Computed values

Within r2SCAN meta-GGA, Ca2Mg2Zn (Cmc21) is found to have an energy width ΔE of the hyperbolic window of 0.00 eV and a mean imaginary dielectric constant ε₂ due to interband transitions at wavelengths of 800 to 2500 nm of 52.

Within r2SCAN meta-GGA, Zr2Pd3Al (P63/mmc) is found to have an energy width ΔE of the hyperbolic window of 0.00 eV and a mean imaginary dielectric constant ε₂ due to interband transitions at wavelengths of 800 to 2500 nm of 52.

Within r2SCAN meta-GGA, LaNi₂Sn₂ (No. 11) is found to have an energy width ΔE of the hyperbolic window of 0.00 eV and a mean imaginary dielectric constant ε₂ due to interband transitions at wavelengths of 800 to 2500 nm of 30.

Within r2SCAN meta-GGA, YCoP (No. 194) is found to have an energy width ΔE of the hyperbolic window of 0.00 eV and a mean imaginary dielectric constant ε₂ due to interband transitions at wavelengths of 800 to 2500 nm of 31.

Sr₂Pd₄Zn₃Al (No. 115) was studied in r2SCAN meta-GGA, where its energy width ΔE of the hyperbolic window equals 0.00 eV and its mean imaginary dielectric constant ε₂ due to interband transitions at wavelengths of 800 to 2500 nm equals 43.

V₂Mo₃ (No. 166) was studied in r2SCAN meta-GGA, where its energy width ΔE of the hyperbolic window equals 0.00 eV and its mean imaginary dielectric constant ε₂ due to interband transitions at wavelengths of 800 to 2500 nm equals 50.

Within r2SCAN meta-GGA, Co₂Ni₃ (No. 166) is found to have an energy width ΔE of the hyperbolic window of 0.00 eV and a mean imaginary dielectric constant ε₂ due to interband transitions at wavelengths of 800 to 2500 nm of 36.

SrAg₆Al₆ (No. 71) was studied in r2SCAN meta-GGA, where its energy width ΔE of the hyperbolic window equals 0.00 eV and its mean imaginary dielectric constant ε₂ due to interband transitions at wavelengths of 800 to 2500 nm equals 59.

Within r2SCAN meta-GGA, Ni2ZrIn (Pmma) is found to have an energy width ΔE of the hyperbolic window of 0.00 eV and a mean imaginary dielectric constant ε₂ due to interband transitions at wavelengths of 800 to 2500 nm of 43.

Within r2SCAN meta-GGA, SrCaRh₂Zn (No. 44) is found to have an energy width ΔE of the hyperbolic window of 0.00 eV and a mean imaginary dielectric constant ε₂ due to interband transitions at wavelengths of 800 to 2500 nm of 24.

Within r2SCAN meta-GGA, Ni₂RhGa₃ (No. 123) is found to have an energy width ΔE of the hyperbolic window of 0.00 eV and a mean imaginary dielectric constant ε₂ due to interband transitions at wavelengths of 800 to 2500 nm of 27.

Within r2SCAN meta-GGA, Yb₂Ni₃B₆ (No. 65) is found to have an energy width ΔE of the hyperbolic window of 0.00 eV and a mean imaginary dielectric constant ε₂ due to interband transitions at wavelengths of 800 to 2500 nm of 44.

CaRh₃Sn₂ (No. 191) was studied in r2SCAN meta-GGA, where its energy width ΔE of the hyperbolic window equals 0.00 eV and its mean imaginary dielectric constant ε₂ due to interband transitions at wavelengths of 800 to 2500 nm equals 22.

Within r2SCAN meta-GGA, CaCuZn₄ (No. 51) is found to have an energy width ΔE of the hyperbolic window of 0.00 eV and a mean imaginary dielectric constant ε₂ due to interband transitions at wavelengths of 800 to 2500 nm of 45.

RhPdAl (No. 107) was studied in r2SCAN meta-GGA, where its energy width ΔE of the hyperbolic window equals 0.00 eV and its mean imaginary dielectric constant ε₂ due to interband transitions at wavelengths of 800 to 2500 nm equals 28.

Within r2SCAN meta-GGA, ZrNbB₄ (No. 191) is found to have an energy width ΔE of the hyperbolic window of 0.00 eV and a mean imaginary dielectric constant ε₂ due to interband transitions at wavelengths of 800 to 2500 nm of 27.

La₂CeYN₄ (No. 10) was studied in r2SCAN meta-GGA, where its energy width ΔE of the hyperbolic window equals 0.00 eV and its mean imaginary dielectric constant ε₂ due to interband transitions at wavelengths of 800 to 2500 nm equals 8.5.

La4CuGa3 (P4/mmm) was studied in r2SCAN meta-GGA, where its energy width ΔE of the hyperbolic window equals 0.00 eV and its mean imaginary dielectric constant ε₂ due to interband transitions at wavelengths of 800 to 2500 nm equals 37.

Within r2SCAN meta-GGA, YPt₂O₄ (No. 88) is found to have an energy width ΔE of the hyperbolic window of 1.38 eV and a mean imaginary dielectric constant ε₂ due to interband transitions at wavelengths of 800 to 2500 nm of 2.7.

Au₂ZnAl₂ (No. 59) was studied in r2SCAN meta-GGA, where its energy width ΔE of the hyperbolic window equals 0.00 eV and its mean imaginary dielectric constant ε₂ due to interband transitions at wavelengths of 800 to 2500 nm equals 22.

Y2RhPd (P4/mmm) was studied in r2SCAN meta-GGA, where its energy width ΔE of the hyperbolic window equals 0.00 eV and its mean imaginary dielectric constant ε₂ due to interband transitions at wavelengths of 800 to 2500 nm equals 22.

Within r2SCAN meta-GGA, YPtZnGe₂ (No. 119) is found to have an energy width ΔE of the hyperbolic window of 0.03 eV and a mean imaginary dielectric constant ε₂ due to interband transitions at wavelengths of 800 to 2500 nm of 26.

La₂Ag₆Zn (No. 164) was studied in r2SCAN meta-GGA, where its energy width ΔE of the hyperbolic window equals 0.00 eV and its mean imaginary dielectric constant ε₂ due to interband transitions at wavelengths of 800 to 2500 nm equals 40.

YNi5Sb3 (Cmcm) was studied in r2SCAN meta-GGA, where its energy width ΔE of the hyperbolic window equals 0.00 eV and its mean imaginary dielectric constant ε₂ due to interband transitions at wavelengths of 800 to 2500 nm equals 35.